Calculated properties

PBE run on As₂In₃P₄Sb₃ (space group Cm) finished: density = 4.782 g/cm³, mean distance to the nearest neighbour = 2.630 Å, lattice constant a = 12.37 Å, lattice constant b = 4.530 Å, lattice constant c = 12.73 Å, β of the conventional cell = 106.8 °
PBEsol run on ClFeNiSb (space group P3m1) finished: density = 6.769 g/cm³, mean distance to the nearest neighbour = 2.442 Å, lattice constant a = 3.346 Å, lattice constant c = 6.878 Å, mean distance from the Cl site to its 6 nearest neighbours = 2.614 Å
PBEsol run on ordered In₀.₅Sc₀.₅N (space group P3m1) finished: density = 5.274 g/cm³, mean distance to the nearest neighbour = 2.110 Å, lattice constant a = 3.535 Å, lattice constant c = 5.463 Å, mean distance from the Sc site to its 4 nearest neighbours = 2.103 Å
PBEsol run on AuLiN₂Pb (space group P4̄m2) finished: density = 9.844 g/cm³, mean distance to the nearest neighbour = 2.280 Å, lattice constant a = 3.889 Å, lattice constant c = 4.898 Å, mean distance from the Au site to its 6 nearest neighbours = 2.369 Å
PBEsol run on CaRuO3 (space group Imma) finished: density = 5.597 g/cm³, mean distance to the nearest neighbour = 2.032 Å, lattice constant a = 5.411 Å, lattice constant b = 7.601 Å, lattice constant c = 5.457 Å, mean distance from the Ca site to its 5 nearest neighbours = 2.342 Å
PBE run on AuCK₅Se (space group R3m) finished: density = 2.469 g/cm³, mean distance to the nearest neighbour = 2.824 Å, lattice constant a = 5.435 Å, mean distance from the Se site to its first shell of neighbours = 2.660 Å
LDA run on Sr2NbTiO6 (space group P4/mmm) finished: density = 5.679 g/cm³, mean distance to the nearest neighbour = 2.104 Å, lattice constant a = 3.921 Å, lattice constant c = 7.835 Å, mean distance from the Ti site to its 6 nearest neighbours = 1.957 Å
PBEsol run on ordered PbZr₀.₅Ti₀.₅O₃ (space group P4/mmm) finished: density = 8.175 g/cm³, mean distance to the nearest neighbour = 2.140 Å, lattice constant a = 4.055 Å, lattice constant c = 8.024 Å, mean distance from the Zr site to its 6 nearest neighbours = 2.054 Å
PBEsol run on ordered Cd₀.₅Zn₀.₅S (space group P4̄m2) finished: density = 4.605 g/cm³, mean distance to the nearest neighbour = 2.380 Å, lattice constant a = 3.928 Å, lattice constant c = 5.654 Å, shortest distance from Cd to another atom = 2.508 Å
PBEsol run on C₄LaZr (space group C2/m) finished: density = 5.783 g/cm³, mean distance to the nearest neighbour = 1.692 Å, lattice constant a = 7.516 Å, lattice constant b = 3.552 Å, lattice constant c = 6.829 Å, β of the conventional cell = 118.8 °
PBEsol run on CMoN₂Nb₂ (space group P6̄m2) finished: density = 8.427 g/cm³, mean distance to the nearest neighbour = 2.185 Å, lattice constant a = 2.932 Å, lattice constant c = 8.519 Å, mean distance from the Mo site to its 6 nearest neighbours = 2.160 Å
PBE run on Ir₆MgSi₄Zr (space group P6/mmm) finished: density = 11.98 g/cm³, mean distance to the nearest neighbour = 2.544 Å, lattice constant a = 5.467 Å, lattice constant c = 7.397 Å, mean distance from the Mg site to its 20 nearest neighbours = 3.304 Å
PBEsol run on γ-SnF2 (space group P41212) finished: density = 4.991 g/cm³, mean distance to the nearest neighbour = 2.127 Å, lattice constant c = 8.183 Å, shortest distance from Sn to another atom = 2.127 Å; vs lab value: SnF2 (monoclinic, C2/c): density 4.85 g/cm³
PBEsol run on Be₃Cd₃SSe₅ (space group P3m1) finished: density = 5.042 g/cm³, mean distance to the nearest neighbour = 2.322 Å, lattice constant a = 3.894 Å, lattice constant c = 19.84 Å, mean distance from the Be site to its 4 nearest neighbours = 2.301 Å
PBE run on Au₃Co₃Fe₂ (space group P4̄m2) finished: density = 13.15 g/cm³, mean distance to the nearest neighbour = 2.622 Å, lattice constant a = 3.815 Å, lattice constant c = 7.627 Å, mean distance from the Au site to its 12 nearest neighbours = 2.719 Å
PBEsol run on NbW (space group Cmmm) finished: density = 13.99 g/cm³, mean distance to the nearest neighbour = 2.770 Å, lattice constant a = 3.197 Å, lattice constant b = 4.525 Å, lattice constant c = 4.540 Å, shortest distance from W to another atom = 2.770 Å
rVV10 run on PtS₄Zr (space group P2/m) finished: density = 5.432 g/cm³, mean distance to the nearest neighbour = 2.489 Å, lattice constant a = 5.749 Å, lattice constant b = 3.669 Å, lattice constant c = 6.011 Å, β of the conventional cell = 92.16 °
PBEsol run on ordered PbS₀.₅Se₀.₅ (space group Fd3̄m) finished: density = 8.089 g/cm³, mean distance to the nearest neighbour = 2.979 Å, lattice constant a = 11.99 Å
r2SCAN run on As₂K (space group Fd3̄m) finished: density = 4.381 g/cm³, mean distance to the nearest neighbour = 3.105 Å, lattice constant a = 8.306 Å, mean distance from the As site to its 6 nearest neighbours = 2.937 Å
r2SCAN run on Hf₂O₈SiW (space group Pm) finished: density = 8.794 g/cm³, mean distance to the nearest neighbour = 1.922 Å, lattice constant a = 4.683 Å, lattice constant b = 2.991 Å, lattice constant c = 9.393 Å, β of the conventional cell = 90.10 °
PBE run on ordered PbHg₁.₅Zn₁.₅S₄ (space group P3m1) finished: density = 5.838 g/cm³, mean distance to the nearest neighbour = 2.500 Å, lattice constant a = 4.083 Å, lattice constant c = 28.94 Å, mean distance from the Pb site to its 4 nearest neighbours = 2.848 Å
PBE run on Cl₈Li₆Mn (space group Fm3̄m) finished: density = 2.275 g/cm³, mean distance to the nearest neighbour = 2.559 Å, lattice constant a = 10.35 Å, mean distance from the Li site to its 6 nearest neighbours = 2.589 Å
PBEsol run on Li₂PPbSb (space group P4mm) finished: density = 5.438 g/cm³, mean distance to the nearest neighbour = 2.657 Å, lattice constant a = 3.824 Å, lattice constant c = 7.809 Å, mean distance from the Sb site to its 5 nearest neighbours = 2.872 Å
PBE+D3(BJ) run on Zn2SbBr (space group R3m) finished: density = 4.818 g/cm³, mean distance to the nearest neighbour = 2.601 Å, lattice constant a = 4.403 Å, lattice constant c = 20.47 Å, mean distance from the Sb site to its 4 nearest neighbours = 2.552 Å